Calculated properties

compound	symmetry	case	method	result	experiment
Ba2Bi2O2Te3	C2/m	-	r²SCAN+rVV10	calculated density 6.82 g/cc; E_compound − E_competing phases -67 meV per atom; cohesive energy of the solid 4.11 eV per atom	-
TaK2O3F	I4mm	-	r²SCAN+rVV10	calculated density 5.14 g/cc; E_compound − E_competing phases 14 meV per atom; cohesive energy of the solid 5.77 eV per atom	-
ZrO2	P42/nmc	-	GGA-PBE	calculated density 5.91 g/cc; E_compound − E_competing phases 36 meV per atom; cohesive energy of the solid 7.53 eV per atom	density = 6.1 g/cm³ (tetragonal, high-temperature form); ZrO2 (monoclinic, P21/c): cohesive energy = 7.63 eV per atom (atomization enthalpy at 298 K, thermochemical cycle)
Zr5BSb3	P6_3/mcm	-	r²SCAN	calculated density 7.64 g/cc; E_compound − E_competing phases -13 meV per atom; cohesive energy of the solid 5.59 eV per atom; DOS at the Fermi level 0.31 per eV per atom	-
potassium chromium trifluoride (KCrF3)	I4/mcm	-	r²SCAN+U+rVV10	calculated density 3.41 g/cc; E_compound − E_competing phases 46 meV per atom	-
Be9Ni2B	R3m	-	r²SCAN	calculated density 3.70 g/cc; E_compound − E_competing phases 170 meV per atom; cohesive energy of the solid 4.21 eV per atom; DOS at the Fermi level 0.15 per eV per atom	-
BaZnOSe	P63mc	-	r²SCAN	calculated density 5.37 g/cc; E_compound − E_competing phases 38 meV per atom; cohesive energy of the solid 4.19 eV per atom	-
manganese germanium nitride (MnGeN2)	P-4m2	-	r²SCAN+rVV10	calculated density 5.64 g/cc; E_compound − E_competing phases 14 meV per atom; cohesive energy of the solid 4.72 eV per atom	MnGeN2 (MgGeN2 type, orthorhombic, Pna21): density = 5.388 g/cm³ (calculated from unit cell)
NH4SF3	P1	-	r²SCAN+rVV10	calculated density 1.87 g/cc; E_compound − E_competing phases 201 meV per atom; cohesive energy of the solid 3.24 eV per atom	-
Cs3As7	P21/m	no spin	r²SCAN+rVV10	calculated density 4.11 g/cc; cohesive energy of the solid 2.85 eV per atom	-
gold(III) chloride (AuCl3)	P2_1/c	-	r²SCAN+rVV10	calculated density 4.91 g/cc; E_compound − E_competing phases -87 meV per atom; cohesive energy of the solid 2.39 eV per atom	density = 4.67 g/cm³
Ba3NaN	P6_3/mmc	-	r²SCAN	calculated density 3.41 g/cc; E_compound − E_competing phases -29 meV per atom; cohesive energy of the solid 2.79 eV per atom; DOS at the Fermi level 0.68 per eV per atom	-
ThLaO2N	P3m1	-	r²SCAN	calculated density 8.52 g/cc; E_compound − E_competing phases 31 meV per atom; cohesive energy of the solid 7.15 eV per atom	-
potassium hexafluoroniobate (KNbF6)	Cmcm	-	GGA-PBE	calculated density 1.85 g/cc; E_compound − E_competing phases 17 meV per atom; cohesive energy of the solid 5.03 eV per atom	-
Ni3Cm4O9	C2/m	-	r²SCAN	calculated density 10.57 g/cc; E_compound − E_competing phases 159 meV per atom; cohesive energy of the solid 5.88 eV per atom	-
LuZr2N2	P-3m1	-	r²SCAN	calculated density 8.50 g/cc; E_compound − E_competing phases 124 meV per atom; cohesive energy of the solid 6.59 eV per atom; DOS at the Fermi level 0.60 per eV per atom	-